DFT results

At the rev-vdW-DF2 level, Zr4O4Te3S in I4mm (remark: doubtful) shows a directionally averaged hole effective mass (harmonic mean) of 0.364 mₑ.
At the SCAN+rVV10 level, tetragonal SrMg2PtSi(100) surface in I4mm (4.4 Å film) (remark: doubtful: it includes the strain energy of another functional's geometry) shows a surface energy of 1.07 J/m^2.
At the HSE level, a (110) thin film of Ti3Fe2Pd (about 8 Å thick (on the ordered crystal's own axes), with Ru for the outermost Fe) shows a D(E) averaged from about 0.2 eV below to about 0.2 eV above E_F of 0.524 states/eV per atom.
According to HSE12, tetragonal La2Rh2In(100) surface in P4/mbm (11.4 Å film) has a work function φ of 2.42 eV.
At the HSE level, tetragonal Mn4CoAl5(110) surface in P4/mmm (5.8 Å film) shows a theoretical electronic band gap of 0.00 eV.
At the GGA-PBEsol level, orthorhombic Ta3NbN4(100) surface in Imm2 (4.4 Å film) shows a D(E) averaged from about 0.2 eV below to about 0.2 eV above E_F of 0.913 states/eV per atom.
At the PBEsol+D4 level, tetragonal CaAl4(100) surface in I4/mmm (6.4 Å film) shows a work function φ of 4.13 eV.
According to MACE-MPA-0 (machine-learned potential), beta-Al2TiO5 has a cell volume per atom of 10.5 Å3/atom.